When the reaction CH3C(CH2)C(CH3)CH3* → dmbd* + H* on Al-terminated RuAl(100) (dmbd: 2,3-dimethylbutadiene) is calculated with rev-vdW-DF2, the C-H bond length in the transition state (breaking bond) is 1.49 Å, the absolute value of the transition-state imaginary frequency, frozen slab is 1381 cm⁻¹, the net Bader charge on the adsorbate in the activated complex is -1.36 e and the ΔE_ZPE‡ for the forward reaction is -0.16 eV.
When the reaction CH3CCHCCH* → CH2CCHCCH* + H* on Mo(321) is calculated with rev-vdW-DF2, the C-H bond length in the transition state (breaking bond) is 1.52 Å, the absolute value of the transition-state imaginary frequency, frozen slab is 989 cm⁻¹, the net Bader charge on the adsorbate in the activated complex is -1.88 e and the ΔE_ZPE‡ for the forward reaction is -0.13 eV.
We ran rev-vdW-DF2 on dissociation of adsorbed cyclo[CH(CH2CH3)CH2CH2CH2CH2] into cyclo[C(CH2CH3)CH2CH2CH2CH2]* and H* on Rh(111) and found that its C-H bond length in the transition state (breaking bond) is 1.59 Å, its absolute value of the transition-state imaginary frequency, frozen slab is 861 cm⁻¹, its net Bader charge on the adsorbate in the activated complex is 0.01 e and its ΔE_ZPE‡ for the forward reaction is -0.17 eV.
We ran rev-vdW-DF2 on Ru(CH3)* + O* → Ru(CH2)* + OH* on Ru(0001) and found that its C-H bond length in the transition state (breaking bond) is 1.43 Å, its H-O separation at the saddle point for the nascent bond is 1.25 Å, its absolute value of the transition-state imaginary frequency, frozen slab is 1496 cm⁻¹, its net Bader charge on the adsorbate in the activated complex is -0.83 e and its ΔE_ZPE‡ for the forward reaction is -0.14 eV.